HSE06 hybrid DFT run on Al(001)/Ge(001) contact with an interfacial H interstitial, 2D concentration of 1.55×10¹⁴ atoms per cm² (remark: an idealized interface; the same calculation in r2SCAN failed its lab check) finished: E_seg (from bulk Ge) = -1.31 eV, E_seg (from bulk Al) = -0.30 eV, transfer energy from bulk Ge to bulk Al = -1.01 eV, n-SBH shift relative to the undoped interface = -0.03 eV
r2SCAN meta-GGA run on C in place of Si at the interface of NiSi2(111) on Si(111), type B, 0.49×10¹⁴ per cm² (remark: another sort of site lies lower; an idealized interface; this method failed its lab check) finished: E_seg (from bulk Si) = -0.01 eV, energy to transfer the dopant from the NiSi2 interior to the interface = -2.43 eV, n-SBH shift relative to the undoped interface = 0.00 eV
HSE06 hybrid DFT run on substitutional Mg on Ge or Si sites at the Si0.5Ge0.5/Si(110) interface, 2D concentration of 1.19×10¹⁴ atoms per cm² (remark: another sort of site lies lower; the alloy is an ordered stand-in) finished: E_seg (from bulk Si) = -0.52 eV, energy to transfer the dopant from the Si0.5Ge0.5 interior to the interface = 0.02 eV, E(impurity in Si0.5Ge0.5) − E(impurity in Si) = -0.54 eV
r2SCAN meta-GGA run on O in an interstitial site at the interface between NiGe(212) and the Ge(001) substrate, 2D concentration of 0.78×10¹⁴ atoms per cm² (remark: another sort of site lies lower; the contact is strongly strained; an idealized interface; this method failed its lab check) finished: E_seg (from bulk Ge) = -0.75 eV, energy to transfer the dopant from the NiGe interior to the interface = -1.90 eV
HSE06 hybrid DFT run on interfacial Cl interstitial, NiSi0.5Ge0.5(10-1) on Si0.5Ge0.5(111), 2D concentration of 1.88×10¹⁴ atoms per cm² (remark: an idealized interface; the same calculation in r2SCAN failed its lab check) finished: energy to transfer the dopant from the Si0.5Ge0.5 interior to the interface = -2.17 eV, energy to transfer the dopant from the NiSi0.5Ge0.5 interior to the interface = -3.64 eV, impurity transfer energy from bulk Si0.5Ge0.5 to bulk NiSi0.5Ge0.5 = 1.47 eV, n-SBH shift relative to the undoped interface = 0.29 eV
r2SCAN meta-GGA run on Sb substituting for P at the In0.5Al0.5P/In0.5Ga0.5P(001) heterointerface, 2D concentration of 0.78×10¹⁴ atoms per cm² finished: energy to transfer the dopant from the In0.5Ga0.5P interior to the interface = 0.00 eV, energy to transfer the dopant from the In0.5Al0.5P interior to the interface = -0.19 eV, shift of the VBO and CBO (In0.5Al0.5P − In0.5Ga0.5P) = 0.00 eV
HSE06 hybrid DFT run on H_i at the Si/Si0.75Ge0.25(001) heterointerface, 2D concentration of 1.66×10¹⁴ atoms per cm² (remark: the alloy is an ordered stand-in) finished: energy to transfer the dopant from the Si0.75Ge0.25 interior to the interface = -0.04 eV, E_seg (from bulk Si) = 0.00 eV, dopant energy in bulk Si relative to bulk Si0.75Ge0.25 = -0.04 eV
HSE06 hybrid DFT run on Al substituting for Ge at the NiGe(101)/Ge(111) interface, 2D concentration of 1.79×10¹⁴ atoms per cm² (remark: an idealized interface; the same calculation in r2SCAN failed its lab check) finished: E_seg (from bulk Ge) = -1.22 eV, energy to transfer the dopant from the NiGe interior to the interface = -0.26 eV, E(impurity in NiGe) − E(impurity in Ge) = -0.96 eV
r2SCAN meta-GGA run on interfacial S occupying the As site at the Au(001)/GaAs(001) contact, 2D concentration of 0.78×10¹⁴ atoms per cm² (remark: the reference site may not be converged; an idealized interface; this method failed its lab check on Si and Ge) finished: energy to transfer the dopant from the GaAs interior to the interface = -0.77 eV
r2SCAN meta-GGA run on yttrium replacing nickel at the NiSi0.5Ge0.5(010)-on-Si0.5Ge0.5(001) interface, 2D concentration of 1.62×10¹⁴ atoms per cm² (remark: another sort of site lies lower; a lone dopant may differ; an idealized interface; this method failed its lab check) finished: energy to transfer the dopant from the NiSi0.5Ge0.5 interior to the interface = -1.89 eV, n-SBH shift relative to the undoped interface = -0.17 eV
r2SCAN meta-GGA run on indium replacing silicon at the interface of C54 TiSi2(311) on Si(111), 2D concentration of 1.3×10¹⁴ atoms per cm² (remark: the contact is strongly strained; the reference site may not be converged; an idealized interface; this method failed its lab check) finished: E_seg (from bulk Si) = -1.37 eV, energy change on moving the dopant from bulk C54-phase TiSi2 to the interface = -1.18 eV, partition energy E_part, TiSi2 (C54) vs. silicon, positive if the dopant prefers Si = -0.19 eV
r2SCAN meta-GGA run on S substituting for Si at the NiSi(010)/Si(001) interface, 2D concentration of 0.84×10¹⁴ atoms per cm² (remark: a nearly equal site gives another shift; an idealized interface; this method failed its lab check) finished: E_seg (from bulk Si) = -1.54 eV, energy to transfer the dopant from the NiSi interior to the interface = -1.09 eV, n-SBH shift relative to the undoped interface = -0.08 eV
r2SCAN meta-GGA run on Se substituting for As at the In0.25Ga0.75As/GaAs(001) heterointerface, 2D concentration of 1.56×10¹⁴ atoms per cm² finished: energy to transfer the dopant from the GaAs interior to the interface = -0.12 eV, energy to transfer the dopant from the In0.25Ga0.75As interior to the interface = 0.05 eV, impurity transfer energy from bulk GaAs to bulk In0.25Ga0.75As = -0.17 eV
HSE06 hybrid DFT run on CoSi2(001) contact to Si(001) with Co at half-monolayer coverage and antimony substituted for silicon at the interface, 2D concentration of 1.69×10¹⁴ atoms per cm² (remark: the contact is strongly strained; the reference site may not be converged; an idealized interface; the same calculation in r2SCAN failed its lab check) finished: E_seg (from bulk Si) = -1.03 eV, energy to transfer the dopant from the CoSi2 interior to the interface = -1.18 eV, E(impurity in CoSi2) − E(impurity in Si) = 0.16 eV
HSE06 hybrid DFT run on Co impurity at the Pt site of the PtSi(110)/Si(111) heterointerface, 2D concentration of 1.3×10¹⁴ atoms per cm² (remark: an idealized interface; the same calculation in r2SCAN failed its lab check) finished: energy to transfer the dopant from the PtSi interior to the interface = 0.36 eV, n-SBH shift relative to the undoped interface = 0.07 eV
HSE06 hybrid DFT run on Cu as an interstitial at the interface of In0.25Ga0.75N on GaN(0001), 2.85×10¹⁴ per cm² finished: energy to transfer the dopant from the GaN interior to the interface = -0.44 eV, energy to transfer the dopant from the In0.25Ga0.75N interior to the interface = 0.05 eV, impurity transfer energy from bulk GaN to bulk In0.25Ga0.75N = -0.48 eV
r2SCAN meta-GGA run on arsenic replacing silicon at the interface between PtSi(001) and Si(001), 2D concentration of 0.84×10¹⁴ atoms per cm² (remark: a nearly equal site gives another shift; the reference site may not be converged; an idealized interface; this method failed its lab check) finished: E_seg (from bulk Si) = -0.82 eV, energy to transfer the dopant from the PtSi interior to the interface = -1.74 eV, E(impurity in PtSi) − E(impurity in Si) = 0.91 eV
r2SCAN meta-GGA run on Bi substituting for Si at the type-B NiSi2(111)/Si(111) interface, 2D concentration of 1.95×10¹⁴ atoms per cm² (remark: a nearly equal site gives another shift; an idealized interface; this method failed its lab check) finished: E_seg (from bulk Si) = -0.59 eV, energy to transfer the dopant from the NiSi2 interior to the interface = -1.86 eV, E(impurity in NiSi2) − E(impurity in Si) = 1.27 eV, n-SBH shift relative to the undoped interface = -0.35 eV
HSE06 hybrid DFT run on Cd in place of Al or Ga at the interface of AlN on GaN(0001), 2.85×10¹⁴ per cm² finished: energy to transfer the dopant from the GaN interior to the interface = -0.03 eV, energy to transfer the dopant from the AlN interior to the interface = -0.11 eV, impurity transfer energy from bulk GaN to bulk AlN = 0.08 eV
r2SCAN meta-GGA run on Cu in an interstitial site at the interface between NiSi(101) and the Si(111) substrate, 2D concentration of 0.97×10¹⁴ atoms per cm² (remark: another sort of site lies lower; an idealized interface; this method failed its lab check) finished: E_seg (from bulk Si) = -1.69 eV, energy to transfer the dopant from the NiSi interior to the interface = -1.69 eV, n-SBH shift relative to the undoped interface = 0.13 eV
r2SCAN meta-GGA run on Pt in place of Sc at the interface of ScSi(010) on Si(001), 1.69×10¹⁴ per cm² (remark: another sort of site lies lower; an idealized interface; this method failed its lab check) finished: energy to transfer the dopant from the ScSi interior to the interface = -0.81 eV
r2SCAN meta-GGA run on Sc impurity at the Ni site of the NiSi(101)/Si(111) heterointerface, 2D concentration of 0.97×10¹⁴ atoms per cm² (remark: another sort of site lies lower; an idealized interface; this method failed its lab check) finished: energy to transfer the dopant from the NiSi interior to the interface = -2.52 eV, n-SBH shift relative to the undoped interface = -0.03 eV
HSE06 hybrid DFT run on SiO2/Si(110) abrupt interface with N substituted for Si, 2D concentration of 1.59×10¹⁴ atoms per cm² (remark: another sort of site lies lower; an idealized interface; this method failed its lab check) finished: E_seg (from bulk Si) = -2.28 eV, dopant-induced potential step at the SiO2/Si interface (positive when SiO2 bands rise relative to Si) = -0.16 eV
r2SCAN meta-GGA run on B_Ge or B_Si at the Ge/Si0.25Ge0.75(001) heterointerface, 2D concentration of 0.79×10¹⁴ atoms per cm² (remark: the alloy is an ordered stand-in) finished: energy to transfer the dopant from the Si0.25Ge0.75 interior to the interface = -0.10 eV, E_seg (from bulk Ge) = 0.02 eV